DFT results

| Crystal | Space group | System | expt. | Functional | Remark | Total magnetic moment per atom [Bohr magnetons per atom] |
|---|---|---|---|---|---|---|
| ScNbMn₂ | P4/mmm, no. 123 | - | - | PBEsol+SOC | - | 0.34 |
| Rb2MoOCl5 | I4mm | +1% biaxial strain in the (110) plane | - | hybrid DFT (HSE06) | - | 0.11 |
| β-Mn2V2O7 | C2/m | -0.8% biaxial strain in the (001) plane | - | r2SCAN+SOC | - | 0.91 |
| CuNiO₂ | C2/m, no. 12 | spins up-up-down | - | SOGGA | - | 0.08 |
| Mn₂Cl₂BrI | R3m, no. 160 | - | - | SCAN+rVV10 | - | 1.67 |
| HfTiZr₄In₄ | P4/m, no. 83 | - | - | DFT (PBEsol) | - | 0.15 |
| Ir7Co | Fm-3m | - | - | DFT (r2SCAN) | - | 0.42 |
| Ta₅VPt₂ | P4̄m2, no. 115 | spins alternating (001) planes | - | TM | - | 0.00 |
| Heusler Co₂MnGa | Fm3̄m, no. 225 | -2.4% uniaxial strain along [110] | unstrained Co2MnGa (L21, Fm-3m): saturation moment per atom = 1.01 μB (spontaneous magnetisation at 4.2 or 5 K) | DFT (r2SCAN) | - | 1.07 |
| VSSe | Cm | on the lattice of MoSSe | - | r2SCAN+D3(BJ) | - | 0.33 |
| copper(II) niobate (CuNb₂O₆) | C2/m, no. 12 | - | - | LDA+U | not the ground state | 0.11 |
| Fe₂CoPt | I4/mmm, no. 139 | - | - | LDA+SOC | - | 1.62 |